With SCAN+rVV10, we obtain for the potassium rhenium fluoride KReF6 (Fm-3m) a volume of 22.5 Å³ per atom.

With vdW-DF2, we obtain for fluorine (R-3m) a volume of 13.8 Å³ per atom.